non-crystalline Al₂O₃ carrying 7.2 fluorine atoms per nm² of surface, O atom (bonded to Ru, and to Al of the surface) of intact adsorbed RuO4, areal coverage of 0.90 per square nanometer; r²SCAN ΔSCF on r²SCAN+rVV10 geometries (remark: its lab check passed, but had no case like this; one small patch, and a learned potential made the glass; the surface is metastable, as it has a lower form); initial-state part of the O 1s shift (relative to the substrate's own line) 2.68 eV
Hf₀.₅Zr₀.₅O₂/SiO₂/Si(001), O atom (bonded to 2 Si at 1.64 to 1.67 Å with an angle of 141°; 3.4 Å from the defect's centre; 1.0 Å into the amorphous SiO2 from the Si/SiO2 interface at the channel's upper face) at a Si dangling bond (backed by three Si) (charge 0; spin moment 1 μB; 0.6 Å into the Si from the Si/SiO2 interface at the channel's upper face) in a stack; PBEsol ΔSCF on HSE06 geometries (remark: atoms' shifts narrowly missed their lab check; one small model of the interface); initial-state part of the O 1s shift (relative to the same atom without the defect) 0.00 eV; final-state (screening) part of the O 1s shift (relative to the same atom without the defect) -0.07 eV
hydroxylated monoclinic ZrO2(-111), with 4.5 bridging OH per nm², O atom (bonded to C, and to Zr of the surface) of intact adsorbed dicobalt hexacarbonyl tert-butylacetylene, coverage 0.75 per nm²; r²SCAN ΔSCF on r²SCAN+rVV10 geometries (remark: not checked against measurements; at best metastable, as a reacted form is lower); initial-state part of the O 1s shift (relative to O bonded to C in gaseous CCTBA) 0.35 eV
bare anatase TiO2(101), O atom (bonded to H and O; donating an H bond to O) of intact adsorbed H2O2, coverage 0.86 per nm²; r²SCAN ΔSCF on r²SCAN+rVV10 geometries (remark: not checked against measurements); initial-state part of the O 1s shift (relative to O bonded to H and O in gaseous H2O2) 0.40 eV
pristine bixbyite-type In₂O₃(111), O atom (in HO2; bonded to H and O, and to In of the surface) of reacted H2O2 (split into HO2 (on In) and H (on O)), areal coverage of 0.56 per square nanometer; r²SCAN ΔSCF on r²SCAN+rVV10 geometries (remark: not checked against measurements; other products may be lower); initial-state part of the O 1s shift (relative to O bonded to H and O in gaseous H2O2) 1.11 eV
bare GaN(10-10), O atom (in HO2; bonded to H and O, and to Ga of the surface; donating an H bond to N) of reacted H2O2 (split into HO2 (on Ga) and H (on N)), coverage 1.01 per nm²; r²SCAN ΔSCF on r²SCAN+rVV10 geometries (remark: not checked against measurements; other products may be lower); initial-state part of the O 1s shift (relative to O bonded to H and O in gaseous H2O2) 1.04 eV
bare Ti(0001), O atom (in C4MoO4; bonded to C) of reacted Mo(CO)6 (split into C4MoO4 (on Ti), C (on Ti), O (on Ti) and CO (on Ti)), coverage 0.84 per nm²; r²SCAN ΔSCF on r²SCAN+rVV10 geometries (remark: not checked against measurements; other products may be lower); initial-state part of the O 1s shift (relative to O bonded to C in gaseous hexacarbonylmolybdenum, after adding the adsorbate-free surface's work function) -0.79 eV
silanol-terminated SiO₂ (α-cristobalite, (101) face) with 4.9 single ≡Si–OH sites per nm², O atom (in C8H24GeO2SbSi2; bonded to C and Ge; accepting an H bond from O; one of 2 alike) of the adsorbed product of the step O-Ge(OMe)3* + Sb(SiMe3)3 → O-Ge(OMe)2(Sb(SiMe3)2)* + SiMe3(OMe) (earlier: Ge(OMe)4 binds at O-H and loses OMe as MeOH), areal coverage of 0.61 per square nanometer; r²SCAN ΔSCF on r²SCAN+rVV10 geometries (remark: its lab check passed, but had no case like this; the product may have lower forms); initial-state part of the O 1s shift (relative to the substrate's own line) 0.36 eV
hydroxylated m-HfO₂(1̄11) with 2.3 terminal OH, 2.3 bridging OH and 2.3 H₂O per nm², surface O atom (bonded to O and 3 Hf; 2.5 Å below the adsorbate-free surface's top heavy atom; one of 2 alike) beside reacted XeF2 (split into Xe (with no bond to the surface) and 2 × F (on Hf)), areal coverage of 0.76 per square nanometer; r²SCAN ΔSCF on r²SCAN+rVV10 geometries (remark: its lab check passed, but had no case like this; other products may be lower); initial-state part of the O 1s shift (relative to the substrate's own line) 2.33 eV